Computed values

Q: What does hybrid DFT (HSE06) give for sulvanite-type TaCu3S4 (temperature: 300)?
A: The lattice thermal conductivity in its best direction at 300 K by the Boltzmann equation in HSE06 is 4.80 W/(m K), the mean lattice thermal conductivity with one isotope of each element at 300 K by the Boltzmann equation in HSE06 is 4.83 W/(m K), the share of the heat-carrying phonons' scattering that is by four-phonon collisions at 300 K by the Boltzmann equation in HSE06 is 15.2 %, the free path beyond which half of the heat is carried at 300 K by the Boltzmann equation in HSE06 is 128.1 nm, the lattice thermal conductivity along a at 300 K by the Boltzmann equation in HSE06 is 4.80 W/(m K) and the lattice thermal conductivity along b at 300 K by the Boltzmann equation in HSE06 is 4.80 W/(m K).

Task: estimate the hybrid DFT (HSE06) result for tetragonal Al2CS (I-42d, No. 122) (temperature: 300).
Answer: lattice thermal conductivity in its best direction at 300 K by the Boltzmann equation in HSE06 67.26 W/(m K), mean lattice thermal conductivity with one isotope of each element at 300 K by the Boltzmann equation in HSE06 63.70 W/(m K), share of the heat-carrying phonons' scattering that is by four-phonon collisions at 300 K by the Boltzmann equation in HSE06 5.2 %, free path beyond which half of the heat is carried at 300 K by the Boltzmann equation in HSE06 125.9 nm, lattice thermal conductivity along a at 300 K by the Boltzmann equation in HSE06 60.30 W/(m K) and lattice thermal conductivity along b at 300 K by the Boltzmann equation in HSE06 60.30 W/(m K)